cubic MgLiBi(110) [No. 216], slab thickness = 4.6 Å
functional: rSCAN
remark: doubtful: the cells may differ in a second way, such as a distortion that only some of them made, so their differences needn't come from the stated change
IP: 4.52 eV

tetragonal LiBeAs(100) [No. 129], slab thickness = 3.7 Å
functional: DFT (PBE)
IP: 3.87 eV

gray As, isolated sheet, 2 monolayers
functional: DFT (LDA)
IP: 4.11 eV

CdHgSeTe [R3m], (11-20) surface, 4.6 Å film
functional: DFT (PBE)
IP: 5.39 eV

rhombohedral ordered Si0.5Ge0.25Sn0.25(11-20) [No. 160], slab thickness 8.1 Å, H-passivated
functional: DFT (PBEsol)
IP: 4.56 eV

MoSe2, neutral Se-on-Mo antisite in a sheet, 36-atom cell
functional: hybrid DFT (HSE06)
IP: 5.32 eV

orthorhombic ordered Cd0.5Hg0.5Te(110) [No. 26], slab thickness = 8.0 Å
functional: hybrid DFT (HSE06)
IP: 5.58 eV

orthorhombic LiGaS2(100) [No. 33], slab thickness = 9.8 Å
functional: PBE+D3(BJ)
IP: 6.09 eV

CsCd4P3 [R-3m], (11-20) surface, 10.9 Å film
functional: DFT (r2SCAN)
IP: 4.09 eV

monoclinic Bi2InSbTe6 [No. 6], isolated sheet, 1-layer slab
functional: hybrid DFT (HSE06)
remark: doubtful
IP: 5.40 eV

orthorhombic Ag2S(010) [No. 63], slab thickness = 13.9 Å
functional: vdW-DF-cx
IP: 5.95 eV

stishovite (SiO2) [No. 136], (110) slab, slab thickness = 15.0 Å
functional: PBE+D3
IP: 7.92 eV
experiment: SiO2 (amorphous): ionisation energy 9.4 eV